Calculated properties

crystal, symmetry, system, theory, remark, result
reaction Mo(CH2CHCH2)Cp(CO)2* → Mo(CH2CHCH2)(CO)2* + (Cp)* on Mo(321) precovered with 6.6 CO per nm², -, cell cross-section 1.67 nm^2, harmonic transition-state theory on RPBE//rev-vdW-DF2, "the barrier may be far too high, as the path may not begin at the reactant's lowest pose; the path may rise further; any barrier to entering the layer is left out; only an estimate, as no saddle converged; may be too fast, as any rise to the separated fragments isn't counted", "log10 of the reaction probability per collision from the gas (300 °C, if the layer doesn't block it) -29.2"
reaction Ru(dmbd)(CO)3* → Ru(CH3C(CH2)C(CH2)CH2)(CO)3* + H* on Al-terminated RuAl(100) precovered with 6.2 CH3 per nm², -, "1.61 nm² cell, dmbd: 2,3-dimethylbutadiene", rev-vdW-DF2, "this method missed its lab check on clean surfaces' barriers; the barrier may be too high, as the path starts above the reactants' lowest state", activation barrier from the adsorbed reactant 2.06 eV; energy of the transition state relative to the gas-phase reactant 1.42 eV
polar orthorhombic (Pca21) Hf₀.₅Zr₀.₅O₂ with C on 1.56% of the anion sites and compensating vacancies on 1.56% of the O sites, -, "fully relaxed, one Hf₁₆Zr₁₆CO₆₂ special quasirandom structure (SQS), single-domain, x_1 along the long axis and x_3 along P, with P referenced to fluorite", DFT-r2SCAN, not checked against measurements, elastic constant C44 83 GPa; elastic constant C55 77 GPa; elastic constant C66 111 GPa
cassiterite (tin dioxide), -, "Tc atom occupying a Sn lattice site, charge +1, spin 1, about C2h symmetry, nucleus: Sn with 6 O at 2.05 to 2.14 Å, 3.73 Å from the atom with the most spin, mean of 4 alike", DFT-HSE06, the isotropic part lacks core polarization, isotropic ¹¹⁹Sn hyperfine coupling a -35.0 MHz; axial ¹¹⁹Sn hyperfine coupling b (A∥ = a + 2b) -2.78 MHz
β-Si₃N₄(0001) functionalized with 6.0 NH₂ and 6.0 NH per square nanometer, -, "reaction N-H* + SiH3(NEt2) → N-SiH3* + HNEt2 (first ligand exchange), slab area 1.50 nm² per cell", HSE06-D3(BJ)//r²SCAN+rVV10, -, "lowest unoccupied level of the slab (after the step, with any gaseous product gone, relative to vacuum) -0.81 eV"
titanium monosilicide, Pnma, "I interstitial defect, other low-energy position, I in place of a host Si pushed off-site, I neighbors Ti ×7 and Si ×3, I offset 0.24 Å from the nearest regular Si lattice site", PBEsol on rescaled r²SCAN geometries, "not checked against measurements; the lowest interstitial has a host atom off its site, which may take a high barrier to reach; the small cell strains the interstitial, raising its energy", "relative energy (above r2SCAN's most stable site, which has I next to 7 Ti and 4 Si, host Si displaced off the lattice sites; without zero-point energy) 0.10 eV"
interstitial H in amorphous In2O3 (in cells of 150 atoms), -, 150-atom sample no. 3, DFT-r2SCAN, a learned potential made the glass; not checked against measurements; the RPA puts such levels lower in energy; the trap may ionise in a larger cell, "transition level below conduction band (+1/-1, between each charge's most stable site) -1.61 eV"
amorphous HfO2 on amorphous InGaZnO4, -, O atom (bonded to 3 Hf at 2.00 to 2.21 Å; 1.8 Å from the defect's centre; 1.8 Å into the amorphous HfO2 from the interface) at an O vacancy (charge +2; 1.8 Å into the amorphous HfO2 from the interface) in a stack, DFT-HSE06, one small model of the interface, intrinsic-atomic-orbital (IAO) charge of O (ground state) -0.76 e